| Formula | Functional | Remark | Result |
|---|---|---|---|
| film of TaSb2(001) on AlAs(100) | r²SCAN+rVV10 with HSE06 band edges | this method failed a lab check: a barrier's change between two metals on one substrate | E_c − E_F at the interface 0.89 eV; E_F − E_v at the interface 1.09 eV |
| SrIn2P2(0001)/BAs(111)B | r²SCAN+rVV10 | - | ideal work of separation 1.93 J m⁻²; minimum distance across the interface d_min 1.92 Å; interface dipole barrier -0.68 eV |